DFT results

ordered Hf₀.₇₅Zr₀.₂₅N (C2/c) by DFT-PBEsol -> energy of formation -1.98 eV per atom
TaNb2C3 (Immm) by optB88-vdW -> energy of formation -0.70 eV per atom
AlMo₆Pt (Pm3̄) by PET-OMAD-S (machine-learned potential) -> energy of formation -0.22 eV per atom
PtSi₄Ti₃ (Pm) by MS2 (remark: doubtful: it includes the strain energy of another functional's geometry) -> energy of formation -0.49 eV per atom
IrPd₂Si₄Ti (Pm) by DFT-PBEsol -> energy of formation -0.55 eV per atom
IrNb₃Si₄ (Pm) by DFT (LDA) -> energy of formation -0.51 eV per atom
MoSi₆TaZr (P2) by DFT-PBE -> energy of formation -0.49 eV per atom
InRbTe₂ (I4/mcm) by DFT-r2SCAN -> energy of formation -0.91 eV per atom